Calculated properties

[RPBE//rev-vdW-DF2] CH3CH(CH3)OH(ads) → CH3CH(CH3)O(ads) + H(ads) on Mo(110) at an I precoverage of 5.3 nm⁻², supercell area of 1.12 nm² (remark: the reactant is unbound in this method, so this means little): transition-state energy relative to the adsorbed reactant = 0.61 eV
[optB88-vdW//rev-vdW-DF2] NHNH(a) → 2 NH(a) over Rh(100) (remark: the same calculation in rev-vdW-DF2 missed its lab check): transition-state energy relative to the adsorbed reactant = 0.80 eV, ETS relative to the gas-phase reactant = -2.24 eV
[rev-vdW-DF2] reaction Ir(EtCp)(cod)* → Ir(EtCp)* + cod* on Ir(111) precovered with 3.7 NH per nm², 1.61 nm² cell, cod: 1,5-cyclooctadiene (remark: this method missed its lab check on clean surfaces' barriers; the layer has a lower arrangement that the search missed; the search may have missed a lower arrangement of the layer; only an estimate, as no saddle converged; DFT didn't follow the whole path): transition-state energy relative to the adsorbed reactant = 2.20 eV, ETS relative to the gas-phase reactant = 1.07 eV
[RPBE//rev-vdW-DF2] reaction Ru(C2H5)Cp(CO)2* → Ru(CH3CH)Cp(CO)2* + H* on Ru(10-15) precovered with 8.9 O per nm², supercell area of 1.69 nm² (remark: the layer rearranges into a higher form than its reference, and a lower one may exist; the layer has a lower arrangement that the search missed; the search may have missed a lower arrangement of the layer): transition-state energy relative to the adsorbed reactant = 1.06 eV